Simulation summary

Calculations on a D03 Fe3Ga(311) slab in Fm-3m with DFT (PBEsol) yield a work function of 4.2 eV.
With r2SCAN meta-GGA, we obtain for the (101) surface of Hf2N in P42/mnm a work function of 3.3 eV.
Calculations on a DyPt2Si2(103) slab in I4/mmm with r2SCAN meta-GGA yield a work function of 4.2 eV.
Calculations on a β1-trinickel silicide(221) slab (nonmagnetic calculation) with r2SCAN meta-GGA yield a work function of 4.7 eV.
Calculations on an Ag3Sb(100) slab in Pmmn with r2SCAN meta-GGA yield a work function of 4.3 eV.
Calculations on the (110) surface of NdPtAl3 in I4mm with r2SCAN+rVV10 yield a work function of 4.0 eV.
With r2SCAN meta-GGA, we obtain for a Ni3Cu(111) slab in Pm-3m a work function of 5.0 eV.
Calculations on a Li4MgGe(01-14) slab in P-3m1 with r2SCAN meta-GGA yield a work function of 3.3 eV.
With r2SCAN+rVV10, we obtain for the (001) surface of NbSbTe in C2/m a work function of 4.8 eV.
With r2SCAN meta-GGA, we obtain for a Sc2RuAu(331) slab in Fm-3m a work function of 3.7 eV.
Calculations on a Mn3Fe5(311) slab in Cmmm with r2SCAN meta-GGA yield a work function of 4.0 eV.
With r2SCAN meta-GGA, we obtain for a Zr2IrAl3(11-20) slab in P63/mmc a work function of 4.0 eV.